DFT results

With harmonic transition-state theory on rev-vdW-DF2, we obtain for (CH3)3CNH_ads → (CH3)3CN_ads + H_ads on silicon-terminated TaSi2(10-12) (remark: this method missed its lab check on barriers) a log10 of the rate constant of the forward reaction in s⁻¹ at 200 °C of 3.0, a log10 of the rate constant of the forward reaction in s⁻¹ at 300 °C of 4.8, a log10 of the rate constant of the forward reaction in s⁻¹ at 400 °C of 6.1 and a log10(k_rev/s⁻¹) at 300 °C, per site at unit coverages of 4.3. Calculations on gallium substituting for aluminum (GaAl) in sapphire (Al2O3) (1 × 10²⁰ neutral defects per cubic centimeter) with r2SCAN + T-matrix and Boltzmann transport (remark: this method missed its lab check) yield an average inverse relaxation time for phonon-defect scattering at 2 THz (force-constant change ΔK only) of 0.012 ns⁻¹, an average inverse relaxation time for phonon-defect scattering at 3 THz (force-constant change ΔK only) of 0.071 ns⁻¹, an average inverse relaxation time for phonon-defect scattering at 4 THz (force-constant change ΔK only) of 0.26 ns⁻¹, an average inverse relaxation time for phonon-defect scattering at 6 THz (force-constant change ΔK only) of 2.1 ns⁻¹, an average inverse relaxation time for phonon-defect scattering at 8 THz (force-constant change ΔK only) of 9.6 ns⁻¹ and an average inverse relaxation time for phonon-defect scattering at 12 THz (force-constant change ΔK only) of 18 ns⁻¹. Calculations on the gas-phase dissociative ionization e⁻ + phenol → Ph + OH⁺ + 2 e⁻ with CCSD(T)//ωB97X-D3(BJ) yield a thermochemical threshold Eth(0 K) of 17.65 eV. With r2SCAN+rVV10, we obtain for the OH/m-ZrO2(-111) adsorption system, fluorinated surface with 18.0 fluorine atoms/nm² (undissociated, 0.75 molecules/nm²) (remark: the surface is metastable, as it has a lower form) an E_def,surf of 0.35 eV, a distortion energy of the adsorbate, E_dist,ads of 0.01 eV, an interaction energy of the deformed adsorbate and surface of -1.19 eV, an adsorption energy contribution from nonlocal vdW correlation of -0.15 eV, a zero-point energy change upon adsorption (ΔZPE) of 0.10 eV and a highest normal-mode wavenumber of the adsorbate in the harmonic approximation of 3380 cm-1. Calculations on Si-doped polar orthorhombic HfO2 (Pca2₁) with Si on 6.25% of cation sites ((001) film, 0% biaxial strain, Hf30Si2O64 SQS cell, homogeneous polarization switching via the tetragonal phase) with DFT-PBEsol (remark: not checked against measurements; the tetragonal structure is distorted) yield a ferroelectric switching barrier of 38.7 meV per formula unit, a ΔE between final and initial polarization states, E_final − E_initial, with dopants kept on their original sites of 16.1 meV per formula unit and a ferroelectric polarization Ps along c, half of the total reversal 2P_s of 42.5 μC cm⁻². Calculations on carbon substituting for silicon paired with phosphorus substituting for silicon (CSi–PSi) in β-N4Si3 (P63/m) (charge 0, C1 symmetry, local vibrational mode: the 4th highest of 4, in a phonon gap) with DFT (r2SCAN) (remark: its lab check passed, but had no case like this; may lie within the host's longitudinal optical band) yield a harmonic frequency of 778 cm-1. Calculations on HfO2 with the monoclinic P21/c structure, Er acceptors on 6.25% of the cation sublattice, O-site vacancies (1.56%) providing charge compensation (epitaxially strained to the (001) plane of the polar phase at +2% biaxial strain, in its own lowest-energy orientation, single Hf30Er2O63 SQS) with r2SCAN+rVV10 yield a ⟨Z*⟩ of Er of 3.85 e, a ⟨Z*⟩ of Hf of 5.10 e and a ⟨Z*⟩ of O of -2.55 e. Calculations on 1/2[1-10](110) slip in cubic AsB (F-43m) with DFT (r2SCAN) yield a slip vector magnitude of 3.383 Å. With HSE06-D3(BJ)//r2SCAN+rVV10, we obtain for the reaction CH3* + H* → CH4(g) (recombinative desorption) at two neighbouring top atoms (Ga-CH3 and Ga-H) on H/In0.25Ga0.75N(0001), with the reaction site excluded from the H coverage (three-quarters of the surface atoms H-terminated, A = 1.11 nm² per cell) (remark: not checked against measurements; one random arrangement of the alloy) an E_rxn to fully separated products of 2.19 eV, an E_rxn, adsorbed final state, no desorption of 1.88 eV and a ΔE_des of the gaseous product of 0.30 eV. With ωB97X-D3(BJ), we obtain for gaseous TiCl(NH2)2⁺ (singlet, cation of: diamidochlorotitanium) a q_Hirshfeld(Ti) of 0.87 e, a q_Hirshfeld(Cl) of -0.04 e and a Hirshfeld partial charge of each amido group of 0.08 e. Calculations on the reaction NH3(g) → N(surface) + 3/2 H2(g) on Al(110) surface carrying 17.8 adsorbed nitrogen atoms per nm², with no termination before adsorption (0.90 nm² supercell) with RPBE//r2SCAN+rVV10 (remark: r2SCAN+rVV10 missed its lab check; a rebuilt layer, which a real surface needn't reach) yield a cumulative average reaction energy up to this coverage, starting from zero of -0.86 eV. With DFT (r2SCAN), we obtain for a freestanding 1.15 nm (111) film of cubic Ta (Im-3m) (12-atomic-layer-thick film) (remark: magnetic here, unlike the bulk, perhaps spuriously; functionals differ widely on its moments) a Fermi-level DOS per atom of 0.867 states/(eV atom). Calculations on the dissociation of adsorbed CO2 into adsorbed CO and O on the Al/Co-terminated CoAl(110) surface with harmonic transition-state theory on r2SCAN+rVV10//rev-vdW-DF2 (remark: the same calculation in rev-vdW-DF2 missed its lab check on barriers; the slab's lower magnetic state isn't used) yield a log10 of the rate constant of the forward reaction in s⁻¹ at 200 °C of 11.2, a log10 of the rate constant of the forward reaction in s⁻¹ at 300 °C of 11.7, a log10 of the rate constant of the forward reaction in s⁻¹ at 400 °C of 12.0, a log10(k_rev/s⁻¹) at 300 °C, per site at unit coverages of -3.1 and a log10 of the reaction probability per incident gas molecule at 300 °C of 0.0. Calculations on a free-standing 1.76 nm thick (001) film of TaAs (I41md) (12 atomic layers, unlike faces with the top one Ta-terminated) with RPBE on rescaled r2SCAN geometries yield a Fermi-level DOS per atom of 0.424 states/(eV atom). Calculations on the etch step *NH + HF(g) → F (on 1 H) + *NH-H (HF splitting its H-F bond) on GaN(10-10), with one OH on each top Ga and one H on each top N (0.99 nm² cell) with r2SCAN+rVV10 (remark: the path only exchanges a proton, and ends with the molecule whole) yield a difference in outward supercell dipole between the transition state and the starting surface (TS minus surface) of 0.18 e Å. Calculations on interstitial fluorine (F_i) diffusion in cubic W (Im-3m) (p(F2) = 1 bar, dilute-solution approximation, compound formation neglected) with r2SCAN + harmonic transition-state theory (remark: not checked against measurements) yield a log₁₀ of the permeability Φ (atoms m⁻¹ s⁻¹) at 100 °C of -26.1, a log₁₀ of the permeability Φ (atoms m⁻¹ s⁻¹) at 400 °C of -6.6 and a log₁₀ of the permeability Φ (atoms m⁻¹ s⁻¹) at 800 °C of 2.6.